dissociation of SiH3N(C(CH3)(NCH(CH3)2))(CH(CH3)2)* into SiH2N(C(CH3)(NCH(CH3)2))(CH(CH3)2)* and H* on Ni/Si-terminated NiSi(111)
functional: r2SCAN+rVV10//rev-vdW-DF2
remark: not checked against measurements
reaction energy (each species adsorbed separately): -1.60 eV

*MoO2I → *MoO2 + *I on t-MoSi2(112) (tetragonal phase, Si-terminated)
functional: optB88-vdW//rev-vdW-DF2
remark: this method puts whole depositions too far uphill; the surface itself rearranges
reaction energy (each species adsorbed separately): -0.09 eV

amorphous Ta2O5 with 4.7×10¹⁴ OH/cm², reaction O-H* + Ru(dmpd)2 → O-Ru(dmpd)* + Hdmpd (Ru(dmpd)2 = bis(2,4-dimethylpentadienyl)ruthenium), 1.27 nm² supercell
functional: ωB97M-V//r2SCAN+rVV10
remark: not checked against measurements; one patch of a glass that a learned potential made; the slab has a lower form
reaction energy (from the separated reactants to the separated products): 0.03 eV

dissociation step *CH3C(CH)N → *CH3CN + *CH on the (111) facet of Ni
functional: optB88-vdW//rev-vdW-DF2
remark: not checked against measurements
reaction energy (each species adsorbed separately): -0.08 eV

Si(001) 2×1 surface with the first layer replaced by Ge, without co-adsorbates, reaction PH* → P* + H* (decomposition of an adsorbed fragment; the group's H moves to a surface Ge atom that is two bonds from its site) bridging the two atoms of one dimer (Ge and Ge), 2.36 nm² surface cell
functional: RPBE//r2SCAN+rVV10
remark: not checked against measurements
reaction energy: 0.40 eV

reaction Ir(MeCp)(chd)* → Ir(chd)* + (MeCp)* on Ir(111), chd: 1,3-cyclohexadiene
functional: RPBE//rev-vdW-DF2
remark: this method puts whole depositions too far uphill
reaction energy (each species adsorbed separately): -2.25 eV

the reaction PF2* → PF* + F* on Si-terminated IrSi(011) (axes b < a < c)
functional: r2SCAN+rVV10//rev-vdW-DF2
remark: not checked against measurements
reaction energy (each species adsorbed separately): -0.95 eV

non-crystalline Si3N4 with 4.3 surface NH2 and 4.3 surface NH per square nanometer, reaction AlH3(NMe3) → AlH3* + NMe3 (AlH3(NMe3) = trihydrido(trimethylamine)aluminium), 1.16 nm² supercell
functional: r2SCAN+rVV10
remark: not checked against measurements; its edge-sharing tetrahedra may be unusually reactive; one patch of a glass that a learned potential made; the slab has a lower form
reaction energy (from the separated reactants to the adsorbed products): -0.88 eV
reaction energy (from the separated reactants to the separated products): -0.30 eV
desorption energy of the gaseous product: 0.58 eV

native copper oxide modeled as Cu2O(100) with 5.6 bridging OH nm⁻², reaction O-H* + HfCl4 → O-HfCl3* + HCl, 1.43 nm² supercell
functional: optB88-vdW//r2SCAN+rVV10
remark: not checked against measurements
reaction energy (from the separated reactants to the adsorbed products): -0.71 eV
reaction energy (from the separated reactants to the separated products): -0.71 eV
desorption energy of the gaseous product: 0.01 eV

Mo–ligand bond scission in Mo(CH3C(CH2)(CH3)N)* forming Mo* and CH3C(CH2)(CH3)N* on Mo3Si(110) with Si termination
functional: rev-vdW-DF2
remark: this method puts whole depositions too far uphill
reaction energy (each species adsorbed separately): 0.16 eV

reaction W((CH3)3CN)2(N(CH3)2)2* + H* → W((CH3)3CN)2(N(CH3)2)* + HN(CH3)2* on W(110)
functional: RPBE//rev-vdW-DF2
remark: this method puts whole depositions too far uphill
reaction energy (each species adsorbed separately): -0.92 eV

CH2 + O → CH + OH reaction with all species adsorbed on Rh(111)
functional: rev-vdW-DF2
remark: not checked against measurements
reaction energy (each species adsorbed separately): -0.30 eV

SiI2OC(CH3)(CHC(CH3)(O))(a) → SiIOC(CH3)(CHC(CH3)(O))(a) + I(a) on NiSi2 (111) with Si termination
functional: rev-vdW-DF2
remark: not checked against measurements
reaction energy (each species adsorbed separately): -0.28 eV

*SiCl2OCH(CH3)2 → *SiClOCH(CH3)2 + *Cl on C54-TiSi2(111) (Si-terminated)
functional: RPBE//rev-vdW-DF2
remark: not checked against measurements
reaction energy (each species adsorbed separately): 0.18 eV

aminated monoclinic HfO2 (001), bearing 3.8 bridging NH2 per nm² and 3.8 bridging OH per nm², etch step *Hf + *OH + HF(g) + HF(g) → *Hf-F + HF(g) + H2O(g) (HF turning OH into H2O, with a second HF as the proton's relay), 1.06 nm² surface cell
functional: HSE06-D3(BJ)//r2SCAN+rVV10
remark: not checked against measurements; other bonds change too; the surface is metastable, as it has a lower form
reaction energy (from the separated reactants to the separated products): -0.25 eV
reaction energy (from the separated reactants to the adsorbed products, before desorption): -2.10 eV
desorption energy of both gaseous products: 1.84 eV

CH2CHC* dissociation to CHCHC* + H* on the TiN(100) surface exposing both N and Ti
functional: optB88-vdW//rev-vdW-DF2
remark: not checked against measurements
reaction energy (each species adsorbed separately): 0.91 eV

elementary step RhF* → Rh* + F* on the (110) surface of RhAl with mixed Al/Rh termination
functional: RPBE//rev-vdW-DF2
remark: this method puts whole depositions too far uphill
reaction energy (each species adsorbed separately): -0.52 eV

methylated amorphous SiO2 (a model of SiOCH), with 2.8 Si-CH3 and 1.4 OH per nm², reaction O-H* + SiMe2(NMe2)2 → O-SiMe2(NMe2)* + HNMe2 (SiMe2(NMe2)2 = bis(dimethylamino)dimethylsilane), 1.45 nm² cell
functional: r2SCAN+rVV10
remark: not checked against measurements; one patch of a glass that a learned potential made; the slab may have a lower form
reaction energy (from the separated reactants to the adsorbed products): -1.52 eV
reaction energy (from the separated reactants to the separated products): -1.10 eV
desorption energy of the gaseous product: 0.42 eV

bond cleavage in Mo(NH2)I* yielding Mo(NH2)* and I* on the Mo/N-terminated (001) facet of β-phase Mo2N
functional: optB88-vdW//rev-vdW-DF2
remark: this method puts whole depositions too far uphill; the program warned about an electronic state
reaction energy (each species adsorbed separately): 0.24 eV

Ru(PF3)* dissociation into Ru* and PF3* on O-precovered Ru(0001) (9.8 O/nm²), surface cell area 1.02 nm²
functional: optB88-vdW//rev-vdW-DF2
remark: this method puts whole depositions too far uphill; the layer rearranges into a higher form than its reference, and a lower one may exist
reaction energy (each species adsorbed separately): 0.12 eV

the reaction cyclo[C(CH2CH3)CH2CH2CH2CH2]* → cyclo[C(CH2CH3)CH2CH2CH2CH]* + H* on Al/Ir-terminated IrAl(110)
functional: r2SCAN+rVV10//rev-vdW-DF2
remark: not checked against measurements
reaction energy (each species adsorbed separately): -0.93 eV

dissociation of adsorbed HCN into adsorbed CN and an adsorbed H atom on Si-terminated MnP-type RhSi(011) (axes b < a < c)
functional: r2SCAN+rVV10//rev-vdW-DF2
remark: not checked against measurements
reaction energy (each species adsorbed separately): 0.00 eV

the reaction Si3H8* + Cl* → SiH3SiH2SiH2* + HCl* on Si-terminated TaSi2(10-12)
functional: rev-vdW-DF2
remark: not checked against measurements
reaction energy (each species adsorbed separately): 0.46 eV

dissociation of cyclo[C(CH2CH3)(SiI3)CHCHCHCH]* into cyclo[C(CH2CH3)(SiI2)CHCHCHCH]* and I* on the Ru/Si-terminated (110) slab of CsCl-type RuSi
functional: rev-vdW-DF2
remark: not checked against measurements
reaction energy (each species adsorbed separately): -2.10 eV

bare Ge(100), with buckled dimers (p(2×2)), etch step Br2(g) → 2 Br (each on 1 Ge) (Br2 breaking its Br-Br bond), 1.28 nm² cell
functional: rev-vdW-DF2//r2SCAN+rVV10
remark: not checked against measurements
reaction energy (from the separated reactants to the product): -3.44 eV

4H-polytype SiC, (000-1) surface with bilayer steps, remaining dangling bonds terminated by H, reaction Si2H6(g) → SiH3* + SiH3* (dissociative adsorption) at two neighbouring atoms of a step's edge (bare Si and bare Si), 2.62 nm² surface cell
functional: HSE06-D3(BJ)//r2SCAN+rVV10
remark: not checked against measurements; a structure isn't fully relaxed; its electronic state is in doubt
reaction energy (from the separated reactants to the product): -3.16 eV

AlH(CH3)2Cl* + RuCl3* → Al(CH3)2Cl* + RuHCl3* on RuAl(100) (Al termination)
functional: rev-vdW-DF2
remark: this method puts whole depositions too far uphill; a bond is so stretched that an adsorbate may be little more than its pieces
reaction energy (each species adsorbed separately): -0.47 eV

clean (11-20) face of InN, reaction Be (adatom) + In (top layer) → Be (top layer) + In (adatom) (an adatom's exchange into the top layer), 1.40 nm² surface cell
functional: RPBE//r2SCAN+rVV10
remark: not checked against measurements
reaction energy: -2.01 eV
reaction energy (to the product, at the best site found): -2.30 eV

the reaction CH2C(O)CHC(CH)O* + O* → CH2C(O)CHC(C)O* + OH* on Mo(321)
functional: r2SCAN+rVV10//rev-vdW-DF2
remark: not checked against measurements
reaction energy (each species adsorbed separately): 0.16 eV

the reaction SiClI* → SiCl* + I* on Co/Si-terminated CoSi(100)
functional: RPBE//rev-vdW-DF2
remark: not checked against measurements
reaction energy (each species adsorbed separately): 0.00 eV

AlClI2* dissociation to AlClI* + I* on the CoAl(110) surface exposing both Al and Co
functional: rev-vdW-DF2
remark: this method puts whole depositions too far uphill; an adsorbate has partly split; a bond is so stretched that an adsorbate may be little more than its pieces
reaction energy (each species adsorbed separately): -0.47 eV

Nb(110) with its terrace covered by 3.3 F per nm², etch step *NbF2 + *F → NbF3(g) (the Nb is an adatom, and takes F from the terrace), 1.23 nm² surface cell
functional: RPBE//r2SCAN+rVV10
remark: not checked against measurements; the open-shell product is less sure
reaction energy (to the separated products): 2.86 eV
desorption energy of the gaseous product: 2.39 eV